Crystal & Symmetry & Theory & Remark & Result & observed \\
\hline
Cs2LiFe(AsO4)2 & Pc, No. 7 & r²SCAN+U & - & largest atomic moment 3.77 μB; magnetisation 0.00 T; lead of parallel spins over the best other order -10 meV per magnetic atom & - \\
VW4O12 & Immm & DFT (r2SCAN) & - & largest atomic moment 2.22 μB; magnetisation 0.00 T; size of the spin polarisation at Fermi level 0.00 %; lead of parallel spins over the best other order -4 meV per magnetic atom & - \\
HfZrN & P3m1 & DFT (r2SCAN) & - & largest atomic moment 0.04 μB; magnetisation 0.05 T; size of the spin polarisation at Fermi level 14 % & - \\
Ru3IrZnGa3 & R-3m, No. 166 & DFT (r2SCAN) & - & largest atomic moment 0.37 μB; magnetisation 0.13 T; size of the spin polarisation at Fermi level 36 %; lead of parallel spins over the best other order 10 meV per magnetic atom & - \\
NaCo3O6 & C2/m, No. 12 & r²SCAN+U+rVV10 & - & largest atomic moment 1.03 μB; magnetisation 0.00 T & - \\
Gd3Al4SiO11N & F222 & DFT (r2SCAN) & the magnetic order is undecided & largest atomic moment 6.88 μB; magnetisation 0.18 T; lead of parallel spins over the best other order -1 meV per magnetic atom & - \\
Gd3NTe3 & P21/c, No. 14 & r²SCAN+rVV10 & - & largest atomic moment 6.86 μB; magnetisation 0.00 T; lead of parallel spins over the best other order -2 meV per magnetic atom & - \\
MnGe2O6 & P42/mnm, No. 136 & r²SCAN+U & - & largest atomic moment 2.60 μB; magnetisation 0.42 T; lead of parallel spins over the best other order 1 meV per magnetic atom & - \\
Ni(HNO3)(NO3)2 & P1, No. 1 & r²SCAN+U+rVV10 & the magnetic order is undecided & largest atomic moment 1.70 μB; magnetisation 0.16 T; lead of parallel spins over the best other order 0.0 meV per magnetic atom & - \\
NaBa2OsO6 & Fm-3m, No. 225 & DFT (r2SCAN) & - & largest atomic moment 0.45 μB; magnetisation 0.08 T; lead of parallel spins over the best other order 11 meV per magnetic atom & saturation moment per atom 0.02 μB (double perovskite) \\
Ti3Re2O10 & P42/mnm, No. 136 & r²SCAN+U & - & largest atomic moment 0.92 μB; magnetisation 0.00 T; lead of parallel spins over the best other order -186 meV per magnetic atom & - \\
Fe2RhAl2 & I4/mmm, No. 139 & DFT (r2SCAN) & the magnetic order is undecided & largest atomic moment 2.56 μB; magnetisation 0.85 T; size of the spin polarisation at Fermi level 41 %; lead of parallel spins over the best other order 1 meV per magnetic atom & - \\